DFT results

Formula  Case  Functional  Remark  Adsorption energy (negative if bound) [eV]
WCl5 on am-SiO2 with a surface OH concentration of 4.1×10¹⁴ cm⁻²  associative (non-dissociative) adsorption at 0.69 nm⁻²  ωB97M-V//r²SCAN+rVV10  the same calculation in r2SCAN+rVV10 missed its lab check; one small patch, and a learned potential made the glass; the surface is metastable, as it has a lower form  -1.14